transition-state theory on rev-vdW-DF2//r2SCAN+rVV10 gives the reaction Ru(tmm)(CO)3 → Ru(tmm)(CO)2* + CO (Ru(tmm)(CO)3 = tricarbonyl(trimethylenemethane)ruthenium) on 4H-SiC(0001) surface with one OH group bonded to each topmost Si (0.98 nm² cell, gas at 10 Pa) (remark: this method missed its lab check on sticking probabilities; a higher saddle may lie on the way; on the hexagonally stacked one of this polytype's two terraces) a log10(net TOF / s⁻¹) at 150 °C, without competing reactions of -18.3, a log10(net TOF / s⁻¹) at 250 °C, without competing reactions of -14.8, a log10(net TOF / s⁻¹) at 350 °C, without competing reactions of -12.4 and a log10(net TOF / s⁻¹) at 450 °C, without competing reactions of -10.6. transition-state theory on r2SCAN+rVV10 gives the reaction Ru(EtCp)2 → C14H17Ru* + H* (by C-H scission; Ru(EtCp)2 = bis(ethylcyclopentadienyl)ruthenium) at a full inhibitor layer of 1,3-dimethylimidazol-2-ylidene (bound by IMe → C5H7N2* + ½ H2; 3.8 per nm²), less one molecule per cell, on bare Ru(0001) surface (1.57 nm² cell, gas at 10 Pa) (remark: not checked against measurements; assumes that the H is carried off; with estimated vibrations) a log10(net TOF / s⁻¹) at 150 °C, without competing reactions of 1.4, a log10(net TOF / s⁻¹) at 250 °C, without competing reactions of 0.8 and a log10(net TOF / s⁻¹) at 350 °C, without competing reactions of 0.5. transition-state theory on rev-vdW-DF2//r2SCAN+rVV10 gives the reaction Hf(NMe2)4 → C8H23HfN4* + H* (by C-H scission; Hf(NMe2)4 = tetrakis(dimethylamido)hafnium) at a full inhibitor layer of (dimethylamino)trimethylsilane (bound by SiMe3(NMe2) → SiC5H14N* + ½ H2; 2.0 per nm²), less one molecule per cell, on bare Co(0001) (1.47 nm² cell, gas at 10 Pa) (remark: not checked against measurements; an unconfirmed saddle; assumes that the H is carried off; with estimated vibrations) a log10(net TOF / s⁻¹) at 150 °C, without competing reactions of -1.4, a log10(net TOF / s⁻¹) at 250 °C, without competing reactions of -2.2 and a log10(net TOF / s⁻¹) at 350 °C, without competing reactions of -2.7. transition-state theory on r2SCAN+rVV10 predicts that the reaction O-H* + HfCpCl3 → O-Hf(C5H5)Cl2* + HCl (HfCpCl3 = trichloro(cyclopentadienyl)hafnium) on native oxide of molybdenum, modeled as amorphous MoO3 with 4.1 OH per nm² (1.46 nm² cell, gas at 10 Pa) (remark: this method missed its lab check on sticking probabilities; one patch of a glass that a learned potential made) has a log10(net TOF / s⁻¹) at 150 °C, without competing reactions of 1.7, a log10(net TOF / s⁻¹) at 250 °C, without competing reactions of 1.6, a log10(net TOF / s⁻¹) at 350 °C, without competing reactions of 1.5 and a log10(net TOF / s⁻¹) at 450 °C, without competing reactions of 1.3. transition-state theory on rev-vdW-DF2//r2SCAN+rVV10 gives the reaction [CHO2]* + Ru(tmm)(CO)3 → [CHO2]Ru(tmm)(CO)2* + CO (Ru(tmm)(CO)3 = tricarbonyl(trimethylenemethane)ruthenium) at a full inhibitor layer of HCOOH (bound by HCOOH → CHO2* + ½ H2; 5.6 per nm²) on clean TiN(100) surface (1.78 nm² cell, gas at 10 Pa) (remark: not checked against measurements; from a constrained structure, not a true saddle; with estimated vibrations) a log10(net TOF / s⁻¹) at 150 °C, without competing reactions of -24.4, a log10(net TOF / s⁻¹) at 250 °C, without competing reactions of -19.9 and a log10(net TOF / s⁻¹) at 350 °C, without competing reactions of -16.7. transition-state theory on r2SCAN+rVV10 gives the reaction HfCl4 → HfCl3* + Cl* on bare Cu(100) surface (1.01 nm² cell, gas at 10 Pa) (remark: this method missed its lab check on sticking probabilities; the product can fall back, so it assumes a further step that takes 1 s) a log10(net TOF / s⁻¹) at 150 °C, without competing reactions of -2.1, a log10(net TOF / s⁻¹) at 250 °C, without competing reactions of -1.5, a log10(net TOF / s⁻¹) at 350 °C, without competing reactions of -1.4 and a log10(net TOF / s⁻¹) at 450 °C, without competing reactions of -2.5. transition-state theory on rev-vdW-DF2//r2SCAN+rVV10 gives the reaction triazole* → triazole at a full inhibitor layer of 1,2,4-triazole (bound by triazole + OH* → C2H2N3* + H2O; 2.7 per nm²) on amorphous Al2O3 with 7.2 OH/nm² (1.11 nm² cell) (remark: r2SCAN+rVV10 missed its lab check on layers' densities and losses; one patch of a glass that a learned potential made; the saddle may be that of another motion; the slab has a lower form) a log10(net TOF / s⁻¹) at 150 °C, without competing reactions of -2.4, a log10(net TOF / s⁻¹) at 250 °C, without competing reactions of 1.5, a log10(net TOF / s⁻¹) at 350 °C, without competing reactions of 4.1 and a log10(net TOF / s⁻¹) at 450 °C, without competing reactions of 6.0. transition-state theory on HSE06-D3(BJ)//r2SCAN+rVV10 gives the reaction O-H* + Ru(EtCp)2 → O-Ru(EtCp)* + EtCpH (Ru(EtCp)2 = bis(ethylcyclopentadienyl)ruthenium) at a full inhibitor layer of 3-hexyne (bound by hexyne + H* → C6H11*; 2.5 per nm²) on amorphous HfO2 with 6.7 OH/nm² (1.19 nm² cell, gas at 10 Pa) (remark: not checked against measurements; from a constrained structure, not a true saddle; one patch of a glass that a learned potential made; with estimated vibrations) a log10(net TOF / s⁻¹) at 150 °C, without competing reactions of -28.5, a log10(net TOF / s⁻¹) at 250 °C, without competing reactions of -23.4 and a log10(net TOF / s⁻¹) at 350 °C, without competing reactions of -19.9. transition-state theory on optB88-vdW//r2SCAN+rVV10 predicts that the reaction Si2Cl6 → Si(SiCl3)Cl2* + Cl* at a full inhibitor layer of (dimethylamino)trimethylsilane (bound by SiMe3(NMe2) → SiC5H14N* + ½ H2; 2.0 per nm²), less one molecule per cell, on bare W(110) surface (1.48 nm² cell, gas at 10 Pa) (remark: not checked against measurements; an unconfirmed saddle; its electronic state is in doubt; other bonds change too; with estimated vibrations) has a log10(net TOF / s⁻¹) at 250 °C, without competing reactions of 4.1, a log10(net TOF / s⁻¹) at 400 °C, without competing reactions of 4.1 and a log10(net TOF / s⁻¹) at 550 °C, without competing reactions of 4.0. transition-state theory on HSE06-D3(BJ)//r2SCAN+rVV10 gives the reaction O-H* + Mo(C6H6)2 → O-Mo(C6H6)(C6H6·H)* at a full inhibitor layer of (dimethylamino)trimethylsilane (bound by SiMe3(NMe2) + H* → SiC3H9* + C2H7N; 2.8 per nm²), less one molecule per cell, on amorphous SiO2 with 4.1 OH/nm² (1.45 nm² cell, gas at 10 Pa) (remark: not checked against measurements; a structure isn't fully relaxed; one patch of a glass that a learned potential made; the product can fall back, so it assumes a further step that takes 1 s; the slab has a lower form; with estimated vibrations) a log10(net TOF / s⁻¹) at 150 °C, without competing reactions of -19.1, a log10(net TOF / s⁻¹) at 250 °C, without competing reactions of -16.9 and a log10(net TOF / s⁻¹) at 350 °C, without competing reactions of -16.4. transition-state theory on rev-vdW-DF2//r2SCAN+rVV10 predicts that the reaction O-H* + Hf(NO3)4 → O-Hf(NO3)3* + HNO3 on model native oxide of W: a-WO3, 4.1 OH nm⁻² (1.46 nm² cell, gas at 10 Pa) (remark: this method missed its lab check on sticking probabilities; a higher saddle may lie on the way; an upper limit; no saddle was found; one patch of a glass that a learned potential made; the path is probably at a poor site) has a log10(net TOF / s⁻¹) at 150 °C, without competing reactions of 4.1, a log10(net TOF / s⁻¹) at 250 °C, without competing reactions of 4.0, a log10(net TOF / s⁻¹) at 350 °C, without competing reactions of 3.7 and a log10(net TOF / s⁻¹) at 450 °C, without competing reactions of 3.1. transition-state theory on rev-vdW-DF2//r2SCAN+rVV10 gives the reaction O-H* + HfCl4 → O-HfCl3* + HCl at a full inhibitor layer of bis(dimethylamino)dimethylsilane (bound by SiMe2(NMe2)2 + H* → SiC4H12N* + C2H7N; 2.3 per nm²) on m-ZrO2(-111) hydroxylated with 4.5 bridging OH nm⁻² (1.33 nm² cell, gas at 10 Pa) (remark: not checked against measurements; a higher saddle may lie on the way; from a constrained structure, not a true saddle; other bonds change too; the reference layer relaxed to a lower form; the true top may be higher; with estimated vibrations) a log10(net TOF / s⁻¹) at 150 °C, without competing reactions of -31.2, a log10(net TOF / s⁻¹) at 250 °C, without competing reactions of -25.3 and a log10(net TOF / s⁻¹) at 350 °C, without competing reactions of -21.3. transition-state theory on ωB97M-V//r2SCAN+rVV10 gives the reaction O-H* + RuCp2 → O-Ru(C5H5)* + CpH (RuCp2 = bis(cyclopentadienyl)ruthenium) on amorphous Ta2O5 with 4.7 OH/nm² (1.27 nm² cell, gas at 10 Pa) (remark: r2SCAN+rVV10 missed its lab check on sticking probabilities; one patch of a glass that a learned potential made; the slab has a lower form) a log10(net TOF / s⁻¹) at 150 °C, without competing reactions of -11.1, a log10(net TOF / s⁻¹) at 250 °C, without competing reactions of -7.7, a log10(net TOF / s⁻¹) at 350 °C, without competing reactions of -5.8 and a log10(net TOF / s⁻¹) at 450 °C, without competing reactions of -4.5. transition-state theory on rev-vdW-DF2//r2SCAN+rVV10 gives the reaction Ge-H* + PH3 → Ge-PH2* + H2 on Si0.5Ge0.5(100)-(2×1) slab with one H adsorbed on each atom of the surface dimers (1.22 nm² cell, gas at 10 Pa) (remark: this method missed its lab check on sticking probabilities; one random arrangement of the alloy; with estimated vibrations) a log10(net TOF / s⁻¹) at 150 °C, without competing reactions of -18.8, a log10(net TOF / s⁻¹) at 250 °C, without competing reactions of -15.0, a log10(net TOF / s⁻¹) at 350 °C, without competing reactions of -12.3 and a log10(net TOF / s⁻¹) at 450 °C, without competing reactions of -10.4. transition-state theory on rev-vdW-DF2//r2SCAN+rVV10 gives the reaction EtSH → SEt* + H* (by S-H scission; EtSH = ethanethiol) on bare Mo(110) surface (1.12 nm² cell, gas at 10 Pa) (remark: this method missed its lab check on sticking probabilities; with estimated vibrations) a log10(net TOF / s⁻¹) at 150 °C, without competing reactions of 4.5, a log10(net TOF / s⁻¹) at 250 °C, without competing reactions of 4.5, a log10(net TOF / s⁻¹) at 350 °C, without competing reactions of 4.4 and a log10(net TOF / s⁻¹) at 450 °C, without competing reactions of 4.4. transition-state theory on HSE06-D3(BJ)//r2SCAN+rVV10 gives the reaction NH2* + BuCCH → C6H9* + NH3 (BuCCH = 1-hexyne) on amorphous Si3N4 with 4.3 NH2 and 4.3 NH per nm² (1.16 nm² cell, gas at 10 Pa) (remark: r2SCAN+rVV10 missed its lab check on sticking probabilities; its edge-sharing tetrahedra may be unusually reactive; one patch of a glass that a learned potential made; the slab has a lower form; with estimated vibrations) a log10(net TOF / s⁻¹) at 150 °C, without competing reactions of -14.5, a log10(net TOF / s⁻¹) at 250 °C, without competing reactions of -12.0, a log10(net TOF / s⁻¹) at 350 °C, without competing reactions of -10.2 and a log10(net TOF / s⁻¹) at 450 °C, without competing reactions of -8.9.